First-principles data

| formula | symmetry | theory | energy of formation [eV per atom] |
|---|---|---|---|
| Hf2V5Ni3 | Pmma | r2SCAN | -0.23 |
| FeS₅Y₂ | P-1, triclinic | HSE06+D3 | -1.67 |